Within r²SCAN, InZr3N2 (space group P6_3/mmc) is found to have a ρ of 7.39 g cm⁻³, an E_hull (compound itself excluded from the hull) of 26 meV atom⁻¹, a cohesion energy of 6.28 eV/atom and a density of states at the Fermi level of 0.48 per eV per atom.
TiTaMo (space group I4mm) was studied in r²SCAN, where its ρ equals 10.75 g cm⁻³, its E_hull (compound itself excluded from the hull) equals 65 meV atom⁻¹, its cohesion energy equals 6.16 eV/atom and its density of states at the Fermi level equals 1.36 per eV per atom.
Within HSEsol, Ca8Y7Bi8MoSe32 (space group C2/m) is found to have an average volume per atom of 27.9 Å3/atom.
Within r²SCAN, a (1 2 3)-oriented surface of Pd6Ag5Sb (space group Immm) is found to have a WF of 4.69 eV.